AcPuO5H (space group C2/c) / r²SCAN / calculated direct band gap: 0.94 eV / calculated E_g (with SOC): 0.84 eV
SrMg2WN4 (space group Pmn21, No. 31) / HSE / calculated direct band gap: 4.08 eV / calculated E_g (with SOC): 3.89 eV / calculated minimum direct band gap with spin-orbit coupling: 4.07 eV
Co(C2H8N2)(C2O4) (space group P-1, No. 2) / HSE / calculated direct band gap: 3.96 eV
Al2GeO4 (space group Ama2) / GW (G0W0 from r2SCAN) / calculated direct band gap: 6.88 eV / renormalisation factor Z at the valence-band maximum: 0.80 / quasi-particle pole strength at the conduction band bottom: 0.83 / calculated E_g (with SOC): 6.78 eV / calculated minimum direct band gap with spin-orbit coupling: 6.88 eV
CuTiF6 (copper(II) hexafluorotitanate) (space group P-1, No. 2) / HSE / calculated direct band gap: 4.57 eV
YUSi2O8 (space group I-4m2) / HSE / calculated direct band gap: 3.20 eV
Na3I2Br (space group Immm, No. 71) / HSE / calculated direct band gap: 4.71 eV / calculated E_g (with SOC): 4.44 eV / calculated minimum direct band gap with spin-orbit coupling: 4.44 eV
double perovskite NaCa2IO6 / HSE / calculated direct band gap: 5.03 eV / calculated E_g (with SOC): 4.90 eV / calculated minimum direct band gap with spin-orbit coupling: 5.03 eV
C10H7NO2 (space group P-1, No. 2) / HSE / calculated direct band gap: 2.57 eV / calculated E_g (with SOC): 2.37 eV
elpasolite-type (NH4)2NaFeF6 / GW (G0W0 from r2SCAN) / calculated direct band gap: 6.64 eV / calculated E_g (with SOC): 6.63 eV / renormalisation factor Z at the valence-band maximum: 0.78 / quasi-particle pole strength at the conduction band bottom: 0.73
K2UW2O10 (space group Pnma) / HSE / calculated direct band gap: 4.08 eV / calculated E_g (with SOC): 3.79 eV / calculated minimum direct band gap with spin-orbit coupling: 3.85 eV
InCrO4 (space group Cmcm, No. 63) / HSE / calculated direct band gap: 2.28 eV
Na3Mg2F7 (space group I4/mmm, No. 139) / HSE / calculated direct band gap: 8.38 eV / calculated E_g (with SOC): 8.21 eV
U2Am3O10 (space group C2/m) / HSE / calculated direct band gap: 0.36 eV
Ce2PuTaN6 (space group P21/c, No. 14) / HSE / calculated direct band gap: 1.74 eV
Na3In3RhO8 (space group R-3m, No. 166) / HSE / calculated direct band gap: 1.68 eV
Na2CuRhF8 (space group P-1) / HSE / calculated direct band gap: 2.49 eV
KRhF6 (space group R-3m, No. 166) / HSE / calculated direct band gap: 2.09 eV
Ge2ON2 (space group Imm2) / HSE / calculated direct band gap: 4.62 eV / calculated E_g (with SOC): 4.25 eV
FeU2S5 (space group C2/c, No. 15) / HSE / calculated direct band gap: 1.85 eV
RbLiFeSe2 (space group I-4m2) / HSE / calculated direct band gap: 2.83 eV
AgBi2ScS5 (space group Cmc21, No. 36) / HSE / calculated direct band gap: 1.64 eV / calculated E_g (with SOC): 1.23 eV / calculated minimum direct band gap with spin-orbit coupling: 1.23 eV
NiSb2F12 (nickel(II) hexafluoroantimonate) (space group P-1, No. 2) / HSE / calculated direct band gap: 5.84 eV / calculated E_g (with SOC): 5.83 eV
RbMnCl3 (space group Pm-3m) / HSE / calculated direct band gap: 5.54 eV